When the reaction [C4H9O3P]H* + RuCp2 → [C4H9O3P]Ru(C5H5)* + CpH (RuCp2 = bis(cyclopentadienyl)ruthenium) at a full inhibitor layer of butylphosphonic acid (bound by BuPO3H2 + OH* → PC4H10O3* + H2O; 3.4 per nm²) on amorphous SiO2 surface with an OH density of 4.1 nm⁻² (cell footprint 1.45 nm²) is calculated with r2SCAN+rVV10 (remark: not checked against measurements; one patch of a glass that a learned potential made; the slab has a lower form), the energy of the transition state with respect to the separated reactants is 1.81 eV, the E_a from the adsorbed state is 2.62 eV, the energy change of reaction from isolated reactants to adsorbed products is 0.60 eV and the energy of the separated products relative to the separated reactants is 1.66 eV.
When the reaction N-H* + Hf(NMe2)4 → N-Hf(NMe2)3* + HNMe2 (Hf(NMe2)4 = tetrakis(dimethylamido)hafnium) at a full inhibitor layer of trichloro(propyl)silane (bound by Si(nPr)Cl3 + H* → SiC3H7Cl2* + HCl; 2.6 per nm²), less one molecule per cell, on non-crystalline Si3N4 with 4.3 surface NH2 and 4.3 surface NH per square nanometer (cell footprint 1.16 nm²) is calculated with r2SCAN+rVV10 (remark: not checked against measurements; its edge-sharing tetrahedra may be unusually reactive; one patch of a glass that a learned potential made; the slab has a lower form), the energy of the transition state with respect to the separated reactants is 0.50 eV, the E_a from the adsorbed state is 1.13 eV, the increase in TS energy caused by the inhibitor, relative to the uninhibited surface, each at its best site is 1.41 eV, the energy change of reaction from isolated reactants to adsorbed products is 0.12 eV and the energy of the separated products relative to the separated reactants is 0.09 eV.